r2SCAN meta-GGA run on Te-doped InN (P63mc, 2.78% of N sites substituted, 8.9×10²⁰ cm⁻³), periodic array of neutral dopants, at the undoped r2SCAN lattice (remark: not checked against measurements) finished: mean linear lattice strain if the cell were freed = 0.862 %, lattice strain along c if the cell were freed = 0.995 %, lattice strain perpendicular to c if the cell were freed = 0.795 %, linear lattice strain per dopant density = 9.68 Å³
r2SCAN meta-GGA run on SiC (polytype 4H, P63mc) with 3.8×10²⁰ cm⁻³ of N impurities at 0.781% occupancy of the Si sublattice, periodic array of neutral dopants, site beside 4 C (quasi-cubic), at the undoped r2SCAN lattice, site symmetry m (remark: not checked against measurements; another form is close in energy, and other methods may prefer it) finished: mean linear lattice strain if the cell were freed = -0.068 %, lattice strain along c if the cell were freed = -0.127 %, lattice strain perpendicular to c if the cell were freed = -0.039 %, linear lattice strain per dopant density = -1.81 Å³, calculated change in the band gap from the dopants' lattice strain alone = 0.004 eV
r²SCAN+rVV10 run on 2H-WSe2 (P63/mmc) with Re on 2% of the W sites (3.2×10²⁰ cm⁻³), bulk layered crystal, periodic array of neutral dopants, at the undoped r2SCAN+rVV10 lattice, site symmetry mm2 (remark: not checked against measurements; another form is close in energy, and other methods may prefer it) finished: mean linear lattice strain if the cell were freed = -0.001 %, lattice strain along c if the cell were freed = -0.019 %, lattice strain perpendicular to c if the cell were freed = 0.008 %, linear lattice strain per dopant density = -0.04 Å³, calculated change in the band gap from the dopants' lattice strain alone = -0.001 eV
r2SCAN meta-GGA run on GaAlAs₂:Cd (P-4m2, [Cd] = 3.4×10²⁰ cm⁻³, 3.12% of Ga sites), ordered alloy, periodic array of neutral dopants, at the undoped r2SCAN lattice (remark: not checked against measurements) finished: mean linear lattice strain if the cell were freed = 0.106 %, lattice strain along c if the cell were freed = 0.119 %, lattice strain perpendicular to c if the cell were freed = 0.099 %, linear lattice strain per dopant density = 3.10 Å³, calculated change in the band gap from the dopants' lattice strain alone = -0.011 eV
r2SCAN meta-GGA run on AlAs (F-43m) with Te on 1.56% of the As sites (3.4×10²⁰ cm⁻³), periodic array of neutral dopants, at the undoped r2SCAN lattice (remark: not checked against measurements) finished: mean linear lattice strain if the cell were freed = 0.099 %, linear lattice strain per dopant density = 2.89 Å³, calculated change in the band gap from the dopants' lattice strain alone = 0.004 eV
r2SCAN meta-GGA run on α-Ga2O3 (R-3c) with H on 1.04% of the O sites (6.5×10²⁰ cm⁻³), periodic array of neutral dopants, at the undoped r2SCAN lattice (remark: not checked against measurements) finished: mean linear lattice strain if the cell were freed = 0.140 %, lattice strain along c if the cell were freed = 0.122 %, lattice strain perpendicular to c if the cell were freed = 0.149 %, linear lattice strain per dopant density = 2.16 Å³, calculated change in the band gap from the dopants' lattice strain alone = -0.047 eV
r2SCAN meta-GGA run on MgZnO2 (Pmc21) with Al on 12.5% of the Mg sites (2.6×10²¹ cm⁻³), ordered alloy, periodic array of neutral dopants, at the undoped r2SCAN lattice (remark: not checked against measurements) finished: mean linear lattice strain if the cell were freed = 0.054 %, lattice strain along a if the cell were freed = -0.217 %, lattice strain along b if the cell were freed = -0.107 %, lattice strain along c if the cell were freed = 0.487 %, linear lattice strain per dopant density = 0.20 Å³, calculated change in the band gap from the dopants' lattice strain alone = -0.015 eV
r2SCAN meta-GGA run on rutile GeO₂:Zr (P42/mnm) with Zr_Ge on 2.08% of Ge sites, 7.5×10²⁰ cm⁻³, periodic array of neutral dopants, at the undoped r2SCAN lattice (remark: not checked against measurements) finished: mean linear lattice strain if the cell were freed = 0.270 %, lattice strain along c if the cell were freed = 0.318 %, lattice strain perpendicular to c if the cell were freed = 0.247 %, linear lattice strain per dopant density = 3.62 Å³, calculated change in the band gap from the dopants' lattice strain alone = -0.115 eV
r2SCAN meta-GGA run on Be-substituted Si (Fd-3m, dopant site fraction 3.12%, dopant density 1.5×10²¹ cm⁻³), periodic array of neutral dopants, at the undoped r2SCAN lattice finished: mean linear lattice strain if the cell were freed = -0.332 %, linear lattice strain per dopant density = -2.14 Å³
r2SCAN meta-GGA run on cubic SrTiO3 (Pm-3m) with F on 4.17% of the O sites (2.1×10²¹ cm⁻³), periodic array of neutral dopants, at the undoped r2SCAN lattice (remark: not checked against measurements; forms that distort the whole host were lower) finished: mean linear lattice strain if the cell were freed = 0.190 %, linear lattice strain per dopant density = 0.91 Å³, calculated change in the band gap from the dopants' lattice strain alone = -0.013 eV
r2SCAN meta-GGA run on AlP (F-43m) with Si on 6.25% of the P sites (1.5×10²¹ cm⁻³), periodic array of neutral dopants, at the undoped r2SCAN lattice (remark: not checked against measurements) finished: mean linear lattice strain if the cell were freed = 0.294 %, linear lattice strain per dopant density = 1.93 Å³, calculated change in the band gap from the dopants' lattice strain alone = 0.016 eV
r2SCAN meta-GGA run on CdTe (F-43m) at a substitutional Cl doping level of 4.5×10²⁰ cm⁻³ (Te-site dopant fraction x = 3.12%), periodic array of neutral dopants, at the undoped r2SCAN+rVV10 lattice (remark: not checked against measurements; rough, as the carriers share unlike valleys) finished: mean linear lattice strain if the cell were freed = 0.045 %, linear lattice strain per dopant density = 1.01 Å³, calculated change in the band gap from the dopants' lattice strain alone = -0.004 eV
r2SCAN meta-GGA run on SiC (polytype 4H, P63mc) with 3.8×10²⁰ cm⁻³ of Bi impurities at 0.781% occupancy of the Si sublattice, periodic array of neutral dopants, site beside 4 C (quasi-cubic), at the undoped r2SCAN lattice, site symmetry 3m (remark: not checked against measurements; another form is close in energy, and other methods may prefer it) finished: mean linear lattice strain if the cell were freed = 0.187 %, lattice strain along c if the cell were freed = 0.198 %, lattice strain perpendicular to c if the cell were freed = 0.182 %, linear lattice strain per dopant density = 4.96 Å³, calculated change in the band gap from the dopants' lattice strain alone = 0.000 eV
r2SCAN meta-GGA run on GaAs (F-43m) with Sc on 1.56% of the Ga sites (3.4×10²⁰ cm⁻³), periodic array of neutral dopants, at the undoped r2SCAN lattice finished: mean linear lattice strain if the cell were freed = 0.141 %, linear lattice strain per dopant density = 4.11 Å³
r2SCAN meta-GGA run on rutile GeO₂ (P42/mnm) with Ti/(Ti+Ge) = 6.25% (2.2×10²¹ cm⁻³), periodic array of neutral dopants, at the undoped r2SCAN lattice (remark: not checked against measurements) finished: mean linear lattice strain if the cell were freed = 0.273 %, lattice strain along c if the cell were freed = 0.249 %, lattice strain perpendicular to c if the cell were freed = 0.285 %, linear lattice strain per dopant density = 1.22 Å³, calculated change in the band gap from the dopants' lattice strain alone = -0.110 eV
r2SCAN meta-GGA run on anatase TiO2 (I41/amd) with Ta on 1.56% of the Ti sites (4.6×10²⁰ cm⁻³), periodic array of neutral dopants, at the undoped r2SCAN lattice (remark: not checked against measurements) finished: mean linear lattice strain if the cell were freed = 0.070 %, lattice strain along c if the cell were freed = -0.046 %, lattice strain perpendicular to c if the cell were freed = 0.129 %, linear lattice strain per dopant density = 1.54 Å³, calculated change in the band gap from the dopants' lattice strain alone = -0.010 eV